Ti3TaMo8 in Immm
functional: HSE06 hybrid DFT
electronic DOS in a window of about ±0.4 eV centered on the Fermi energy: 0.580 states/eV per atom

Ca3Cu8Ga3 in P-1, no. 2, Hf incorporated on the Ca sublattice (15-fold site), 1 in 6
functional: DFT (PBEsol)
electronic DOS in a window of about ±0.4 eV centered on the Fermi energy: 0.435 states/eV per atom